HSE06 hybrid DFT predicts that a neutral Al vacancy defect (Vac_{Al}) (next to 6 Al, 6 Co and 2 Cu) in Co5CuAl6 (space group Cmmm, no. 65) (36-atom cell) has a D(E) averaged from about 0.4 eV below to about 0.4 eV above E_F of 0.274 states/eV per atom, an electron spin polarization in an energy window around E_F of -1.35 %, a total spin moment per cell of 13.25 μ_B and a maximum spin magnetic moment on a single atom of 1.412 μ_B.

DFT (PBEsol) gives a neutral Ni vacancy defect (Vac_{Ni}) (next to 2 Mn, 4 Ni and 6 Pt) in MnPt4Ni5 (space group P4/m, no. 83) (30-atom cell) a D(E) averaged from about 0.4 eV below to about 0.4 eV above E_F of 1.383 states/eV per atom, an electron spin polarization in an energy window around E_F of -13.78 %, a total spin moment per cell of 21.22 μ_B and a maximum spin magnetic moment on a single atom of 3.391 μ_B.

MS1 gives Au substituting for In in Bi2Te3-type In2Te3 (space group R-3m) (12.5% Au) a D(E) averaged from about 0.4 eV below to about 0.4 eV above E_F of 0.377 states/eV per atom.

r2SCAN meta-GGA predicts that Sb substituting for Sn in stannite Cu2MnSnSe4 (space group I-42m) (1 in 4) has a D(E) averaged from about 0.4 eV below to about 0.4 eV above E_F of 0.149 states/eV per atom, an electron spin polarization in an energy window around E_F of 33.25 %, a total spin moment per cell of 19.11 μ_B and a maximum spin magnetic moment on a single atom of 4.384 μ_B.